| crystal | system | theory | length of the new Ge-Si bond in the product [Å] | length of the new H-Si bond in the product [Å] |
|---|---|---|---|---|
| Si(001)-(2×1):H surface, apart from the reacting sites | reaction GeH3CH3(g) → GeH2CH3* + H* (dissociative adsorption) at the two atoms of one dimer (bare Si and bare Si), 2.36 nm² supercell | r2SCAN+rVV10 | 2.39 | 1.49 |